DFT results

ZnSnN2 [R3m], neutral H interstitial, 28-atom cell, from the pure elements | DFT (LDA) (remark: doubtful: it includes the strain energy of another functional's geometry) | ΔE_f -0.7 eV
yttrium gallium oxide YGaO₃ [R32, No. 155], neutral v_Ga, pure-element reservoirs, 40-atom supercell | DFT-PBEsol | ΔE_f 8.0 eV
Sn2SiGeO8 [Immm], neutral O vacancy (next to 1 Si and 2 Sn), 24-atom cell, from the pure elements | MACE-MPA-0 (machine-learned potential) | ΔE_f 4.2 eV
MgCu₄Sn intermetallic [F4̄3m, No. 216], neutral v_Cu, pure-element reservoirs, 24-atom supercell | DFT (r2SCAN) | ΔE_f 1.1 eV
NiAs-type nickel(II) telluride, neutral v_Ni, (0001) biaxial strain ε = +0.5%, 32-atom cell, Te-rich limit | DFT (r2SCAN) | ΔE_f -0.5 eV
Li₂LaAl intermetallic [Fm3̄m, No. 225], neutral La_Al, pure-element reservoirs, 32-atom supercell | DFT (r2SCAN) (remark: doubtful: it includes the strain energy of another functional's geometry) | ΔE_f 2.7 eV
YAgMg [P31m], neutral Mg vacancy (9-fold site), 27-atom cell, from the pure elements | DFT-PBEsol | ΔE_f 0.7 eV
Ga₂In₃P₃Sb₂ [Cm, No. 8], neutral Ga_In (next to 4 Sb), pure-element reservoirs, 30-atom supercell | rSCAN (remark: doubtful: it includes the strain energy of another functional's geometry) | ΔE_f -0.2 eV
yttrium scandium indium nitride YSc₃InN₅ [Cm, No. 8], neutral v_N (next to 1 In and 5 Sc), pure-element reservoirs, 30-atom supercell | DFT-PBEsol (remark: doubtful: it includes the strain energy of another functional's geometry) | ΔE_f 3.0 eV
tin gallium selenide SnGa₄Se₇ [Pc, No. 7], neutral v_Se (site 6 of 7), pure-element reservoirs, 24-atom supercell | WC (remark: doubtful: it includes the strain energy of another functional's geometry) | ΔE_f 2.1 eV
SnSi₅C₆ [P3m1, No. 156], neutral v_Si (site 3 of 5), pure-element reservoirs, 48-atom supercell | r²SCAN+rVV10 (remark: doubtful: it includes the strain energy of another functional's geometry) | ΔE_f 7.2 eV
CsCl-type potassium bromide, neutral v_K, K-rich limit, 32-atom supercell | MACE-MPA-0+D3(BJ) (machine-learned potential) | ΔE_f 3.3 eV
CuInSe2 [P3m1], neutral H interstitial, 36-atom cell, from the pure elements | PBE+D3(BJ) (remark: doubtful: it includes the strain energy of another functional's geometry) | ΔE_f 0.4 eV
Al₄SbPAs₂ [Pm, No. 6], neutral As_P, pure-element reservoirs, 32-atom supercell | LAK (remark: doubtful: it includes the strain energy of another functional's geometry) | ΔE_f 0.3 eV
CaSbAsO₆ [P312, No. 149], neutral v_O, pure-element reservoirs, 27-atom supercell | DFT-PBE (remark: doubtful: it includes the strain energy of another functional's geometry) | ΔE_f 2.9 eV
RuCoAl₁₂ intermetallic [Amm2, No. 38], neutral v_Al (next to 9 Al and 2 Ru), pure-element reservoirs, 28-atom supercell | DFT-PBEsol (remark: doubtful: it includes the strain energy of another functional's geometry) | ΔE_f 1.2 eV
MgLa₆In intermetallic [Cm, No. 8], neutral Laᵢ, pure-element reservoirs, 24-atom supercell | DFT-PBE | ΔE_f 1.3 eV
MoRu intermetallic [P6̄m2, No. 187], neutral Mo_Ru, Mo-rich limit, 36-atom supercell | SevenNet-l3i5 (machine-learned potential) | ΔE_f 0.6 eV
Sr₂GaTaO₆ (strontium gallium tantalate) [I4/m, No. 87], neutral v_O (4-fold site), pure-element reservoirs, 30-atom supercell | WC (remark: doubtful: it includes the strain energy of another functional's geometry) | ΔE_f 5.4 eV
palladium bismuth sulfide Pd₃Bi₂S₂ [R3̄m, No. 166], neutral Bi_Pd, pure-element reservoirs, 28-atom supercell | PET-OMAD-S (machine-learned potential) | ΔE_f 1.8 eV
BiSb3Se3Te3 [P1], neutral Te vacancy (site 3 of 3), 30-atom cell, from the pure elements | PBE+D3(BJ) | ΔE_f 1.6 eV
HfWSn2Si4O16 [P-4m2], neutral W-on-Si antisite (site 2 of 3), 24-atom cell, from the pure elements | DFT-PBEsol | ΔE_f 5.1 eV
Hg₂Cd₄S₃Se₃ [P1, No. 1], neutral v_Se (next to 3 Cd and 1 Hg), pure-element reservoirs, 24-atom supercell | DFT-PBEsol | ΔE_f 2.0 eV
Hf₅CN₄ [R3̄m, No. 166], neutral Hᵢ, pure-element reservoirs, 30-atom supercell | PET-OMat-S (machine-learned potential) | ΔE_f 1.3 eV